First-principles data

| formula | system | theory | remark | segregation energy from the Mo lattice interior, most stable bulk site as reference (negative = stable segregation) [eV] |
|---|---|---|---|---|
| Mg diffusion along the coincidence interface of Mo(001) with TiN(001) | matched at 8:9 surface cells, rotated by 45°, TiN strained by -0.7% and -0.7% | RPBE | the same calculation in r2SCAN missed its lab check; an idealized interface | -0.74 |